hexagonal UPt2Ga (P6_3/mmc); r²SCAN; average volume per atom: 19.1 Å³ per atom
tetragonal Hg2SiTe4 (I-4); HSE; calculated min. direct gap: 1.26 eV
CuIn3P2S2 (P-4m2), (001) surface; r2SCAN+rVV10 (remark: may be polar); surface energy σ: 1.09 J/m^2
orthorhombic La3AsS6 (Cmc2_1); r²SCAN; theoretical density: 4.12 g cm⁻³; formation energy with respect to competing phases: 54 meV atom⁻¹; cohesive energy per atom: 5.14 eV per atom
rhombohedral ScTaC2 (R-3m); r²SCAN; average volume per atom: 11.7 Å³ per atom
hexagonal Hf4Al3 (0001) (P6/mmm); r²SCAN; surface energy σ: 2.01 J/m^2
triclinic Mg8Cd15ZnS24 (13-1) (P1); r²SCAN; surface energy σ: 0.50 J/m^2
tetragonal ordered Mg0.25Hg0.5Cd0.25Se (I-42m); r²SCAN; total magnetic moment per atom: 0.00 Bohr magnetons per atom
monoclinic Ag8Zn4MnSc3F28 (Pm); r²SCAN; formation energy from the elements: -2.55 eV per atom
monoclinic ordered Ga0.25Al0.75N (Pm), nickel dopant on a gallium site; the study of a defect (r2SCAN, against HSE06's band edges); formation energy of the defect with the Fermi level at mid-gap, under growth conditions that favour it: 3.36 eV
AgTi15N8 (Cm), no spin; r²SCAN; average volume per atom: 12.4 Å³ per atom
CaSn4Te5 (I4/mmm); r²SCAN; formation energy from the elements: -0.59 eV per atom